First-principles data

Compound; Theory; Remark; Result
P4/nmm BaHBr(001) on P-3m1 BaMg2P2(0001); r2SCAN+rVV10; -; "work per unit area to separate the interface into two free surfaces 0.28 J/m²; shortest nearest-neighbour distance across the interface 2.85 Å; dipole-induced potential shift at the interface -0.10 eV"
LaRh(010) (Cmcm)/Bi4Te3(10-11) (R-3m) junction; r2SCAN+rVV10; -; "shortest nearest-neighbour distance across the interface 2.67 Å; dipole-induced potential shift at the interface -1.72 eV"
Rb2CaH4(001) (I4/mmm) with a Ba2ZnSb2(010) (Ibam) overlayer; r2SCAN+rVV10 with HSE06 band edges; -; "valence band discontinuity ΔE_v (positive if higher in Ba2ZnSb2) 2.57 eV; conduction band discontinuity ΔE_c (positive if higher in Ba2ZnSb2) -1.25 eV"
Fddd Sc2Se3(001) on F-43m TaRuSb(110); r2SCAN+rVV10 with HSE06 band edges; -; "valence band discontinuity ΔE_v (positive if higher in Sc2Se3) -0.44 eV; conduction band discontinuity ΔE_c (positive if higher in Sc2Se3) -0.44 eV"
Ta(110) on SrO-ended SrTiO3(001) (cubic perovskite structure); r2SCAN+rVV10; the interface didn't stay intact; film–substrate separation 1.58 Å
Pm-3m YPd3(100) on Fm-3m GeTe(100); r2SCAN+rVV10; this method failed a lab check: work of separation; work per unit area to separate the interface into two free surfaces 2.22 J/m²
CaF2(111) (Fm-3m)/TiAl(001) (P4/mmm) junction; r2SCAN+rVV10; this method missed its lab check; "out-of-plane static permittivity of the film's bulk crystal 7.05; bulk high-frequency dielectric constant of the film material along the film normal 2.20"
ZnWO4(010) (P2/c)/La2O3(0001) (P-3m1) junction; r2SCAN+rVV10; -; "work per unit area to separate the interface into two free surfaces 0.76 J/m²; shortest nearest-neighbour distance across the interface 1.97 Å; dipole-induced potential shift at the interface 0.78 eV"